First-principles data

r2SCAN gives Mg3PtAu (Fmmm) a formation enthalpy of -0.7 eV per atom.

r²SCAN+rVV10 gives SrCeAgSe2S (Cmcm) a formation enthalpy of -1.8 eV per atom.

r²SCAN+U gives La4FeO8 (Cmmm) a formation enthalpy of -3.2 eV per atom.

r²SCAN+rVV10 predicts that BaPtSb (I41md) has a formation enthalpy of -1.1 eV per atom.

r2SCAN gives Zr5TiZn6 (Cmmm) a formation enthalpy of -0.3 eV per atom.

r2SCAN gives Li4Pa3PuSe8 (R-3m) a formation enthalpy of -1.6 eV per atom.

r2SCAN predicts that ScCo3Si7 (R-3c) has a formation enthalpy of -0.5 eV per atom.

r2SCAN predicts that Sr2ZnIn3 (Pmm2) has a formation enthalpy of -0.5 eV per atom.

r2SCAN gives Ta4W3Pd (Pmmm) a formation enthalpy of -0.1 eV per atom.

r²SCAN+U predicts that Mn3OF5 (P-1) has a formation enthalpy of -2.7 eV per atom.

r2SCAN predicts that Li4YSbO6 (C2) has a formation enthalpy of -2.4 eV per atom.

r²SCAN+rVV10 gives CsAgSnBr4 (P21/m) a formation enthalpy of -1.1 eV per atom.